Relaxed structures from a DFT study of the gas-phase ligand exchange MoO2(acac)2 + SiH(CH3)3 → MoH(O)2(acac) + Si(CH3)3(OC(CH3)(CHC(CH3)(O))); acac: acetylacetonate

They can include metastable forms and fragments. Learned potentials proposed many of the starting structures.

The products' complex (13 C, 24 H, 1 Mo, 6 O and 1 Si atoms, singlet), relaxed in ωB97X-D3(BJ):
45
pbc="F F F"
Mo -1.856 -1.742 1.756
C -0.444 -2.117 -2.511
H -1.459 -2.205 -2.921
H 0.246 -2.789 -3.039
H -0.104 -1.078 -2.657
C -0.467 -2.372 -1.026
O -1.507 -2.039 -0.407
C 0.672 -2.959 -0.407
H 1.504 -3.272 -1.037
C 0.73 -3.229 0.948
C 1.891 -3.98 1.544
H 2.364 -3.361 2.322
H 1.513 -4.889 2.036
H 2.639 -4.256 0.789
O -0.168 -2.881 1.809
C 2.544 2.454 -1.167
H 2.806 1.957 -2.114
H 2.108 3.432 -1.426
H 3.453 2.606 -0.571
C 1.523 1.621 -0.445
O 0.421 1.379 -1.154
C 1.739 1.136 0.809
H 2.678 1.405 1.294
C 0.841 0.249 1.542
C 1.211 -0.112 2.959
H 1.053 -1.186 3.126
H 0.51 0.407 3.631
H 2.241 0.174 3.209
O -0.194 -0.192 1.031
O -3.116 -2.836 1.841
O -1.767 -0.994 3.26
C -1.497 2.622 0.689
H -0.634 3.078 1.199
H -1.832 1.755 1.274
H -2.307 3.37 0.679
Si -1.084 2.16 -1.064
H -2.712 -0.481 0.997
C -2.297 0.998 -1.839
H -2.338 0.046 -1.29
H -3.303 1.449 -1.822
H -2.038 0.793 -2.889
C -0.911 3.72 -2.079
H -1.887 4.225 -2.167
H -0.552 3.5 -3.097
H -0.213 4.435 -1.614
